Simulation summary

compound & space group & case & method & remark & result \\
\hline
Ti$_{2}$CrMoAl$_{12}$ & P4/mmm & +2.25% uniaxial strain along [100], other dimensions held & PBEsol & - & magnetic moment 0.11 μB per atom \\
ZrTi3O8 & P-4m2 & -3.6% biaxial strain in the (110) plane, other dimensions held & GFN1-xTB (tight binding) & doubtful & m$_{h}$* (harmonic average over directions) 1.200 m0 \\
GaAl$_{4}$ & I4/mmm & - & PBE & - & E$_{f}$ 0.01 eV per atom \\
CsTlIBr & P4/mmm & - & r²SCAN & - & calculated E$_{g}$ (direct) 3.133 eV \\